Calculated properties

Compound  Space group  Method  r2SCAN-calculated ε$_{inf}$
cesium tin fluoride Cs$_4$SnF$_6$  Cm, monoclinic  r2SCAN  2.47
Lu$_2$HfN$_3$Cl  P$\bar{6}$m2, hexagonal  r2SCAN  5.61
LuOI  P4/nmm  r2SCAN  4.13
matteuccite (NaHSO$_4$·H$_2$O)  -  r2SCAN  2.17